{"formula": "N-doped NiSi(101)/Si(111) interface (N on Si site)", "case": "1.95×10¹⁴ per cm²", "xc": "HSE06", "remark": "another sort of site lies lower; an idealized interface; the same calculation in r2SCAN failed its lab check", "segregation energy from bulk Si [eV]": -2.33, "interface segregation energy with respect to a bulk-like site in NiSi [eV]": -4.41, "ΔE for impurity transfer (bulk Si → bulk NiSi) [eV]": 2.08, "Δφ_Bn, doped minus clean interface [eV]": 0.29}
{"formula": "substitutional S on Ge or Si sites at the Si0.75Ge0.25/Si(001) interface", "case": "1.69×10¹⁴ per cm²", "xc": "r2SCAN", "remark": "the alloy is an ordered stand-in", "segregation energy from bulk Si [eV]": -0.06, "interface segregation energy with respect to a bulk-like site in Si0.75Ge0.25 [eV]": 0.01, "ΔE for impurity transfer (bulk Si → bulk Si0.75Ge0.25) [eV]": -0.08}
{"formula": "B-doped NiSi(101)/Si(111) interface (B on Si site)", "case": "1.95×10¹⁴ per cm²", "xc": "r2SCAN", "remark": "an idealized interface; this method failed its lab check", "segregation energy from bulk Si [eV]": -0.69, "interface segregation energy with respect to a bulk-like site in NiSi [eV]": -1.05, "ΔE for impurity transfer (bulk Si → bulk NiSi) [eV]": 0.36}
{"formula": "B-for-Ge substitution at the Al/Ge interface, Al(001) on Ge(001)", "case": "1.55×10¹⁴ per cm²", "xc": "HSE06", "remark": "the reference site may not be converged; an idealized interface; the same calculation in r2SCAN failed its lab check", "segregation energy from bulk Ge [eV]": -0.44}